Calculations on LuNiPb [P$\bar{6}$2m] with r2SCAN meta-GGA yield a volume per atom of 19.8 A^3/atom.
Calculations on Ag$_2$ZnHfTe$_4$ [P$\bar{4}$2m] with r2SCAN+rVV10 yield a magnetic moment of 0.00 Bohr magnetons per atom.
Calculations on NbTcO4 [I41md] with r2SCAN meta-GGA yield a theoretical density of 6.24 g/cm3, an energy relative to the most stable decomposition products of 8 meV/atom and an E$_{coh}$ of 6.31 eV/atom.
Calculations on K$_3$CuO$_2$ [I4/mmm] with r2SCAN meta-GGA yield a theoretical density of 2.79 g/cm3, an energy relative to the most stable decomposition products of 37 meV/atom and an E$_{coh}$ of 3.18 eV/atom.
Calculations on CuNi2F6 [P42/mnm] with r2SCAN meta-GGA yield a largest local moment of 1.69 μB, a saturation magnetization of 0.00 T and an energy gain of the FM state over the most stable alternative spin configuration of -31.5 meV per magnetic atom.
With HSE06 hybrid DFT, we obtain for Rb2Al2H3 [C2/m] a computed energy band gap of 0.94 eV.
With HSEsol, we obtain for alpha-BaZn$_2$As$_2$ [Pnma] a formation enthalpy of -0.83 eV/atom.
Calculations on BaOsH$_8$ [I$\bar{4}$m2] with derived from r2SCAN and from the RPA on formation and cohesion (on PBE's orbitals) yield a formation energy correction (RPA) of 0.10 eV/atom.